DFT results

O-vacancy defect near the interface between Al2O3 and Ge(001), 0.4 Å into the amorphous Al2O3 from interface 1, the upper (001) face of Ge against Al2O3, at a site bonded to 1 Al + 2 Ge; TASK (remark: one site in one model; one charge is only metastable; includes a wider rearrangement of the stack; the carrier is trapped on other atoms nearby; its rebonding leaves an atom further out short of a bond; not converged with the cell's size; the same calculation in HSE06 missed its lab check); (0/-1) charge transition level above the Ge VBM 1.28 eV; (0/-2) charge transition level above the Ge VBM 0.88 eV